* HfMn6Al6 (space group Imm2): DFT (r2SCAN) bulk modulus K 101 GPa
* dolomite-type SrMg(CO3)2: DFT (r2SCAN) bulk modulus K 90 GPa
* BaLaNi4Si2 (space group P-6m2, hexagonal): DFT (r2SCAN) bulk modulus K 93 GPa
* Zn4V2O9 (space group P-3c1, trigonal): DFT (r2SCAN) bulk modulus K 173 GPa
* Na2GeS3 (space group P2_1/c, monoclinic): DFT (r2SCAN) bulk modulus K 21 GPa
* TaRh5Al4 (space group P4/mmm, tetragonal): DFT (r2SCAN) bulk modulus K 226 GPa
* Mn2Pt3Cu3 (space group Pmmm): DFT (r2SCAN) bulk modulus K 180 GPa
* Nd2TeS2 (space group P-3m1, trigonal): r2SCAN+rVV10 bulk modulus K 64 GPa
* BaMg2RhIn (space group P4/mmm): DFT (r2SCAN) bulk modulus K 51 GPa
* Pt4B3 (space group C2/c, monoclinic): DFT (r2SCAN) bulk modulus K 233 GPa
* Mg2NiIr3Si4 (space group P-4m2, tetragonal): DFT (r2SCAN) bulk modulus K 170 GPa
* ZrVO4 (space group P2/c, monoclinic): r2SCAN+U bulk modulus K 235 GPa
* Ca3Au4Zn7 (space group C2/m, monoclinic): DFT (r2SCAN) bulk modulus K 77 GPa
* La5FeRe3O16 (space group P-1, triclinic): r2SCAN+U bulk modulus K 149 GPa
* BaPtGa6 (space group P4/mmm, tetragonal): DFT (r2SCAN) bulk modulus K 75 GPa
* YMg4Co (space group Pmma, orthorhombic): DFT (r2SCAN) bulk modulus K 49 GPa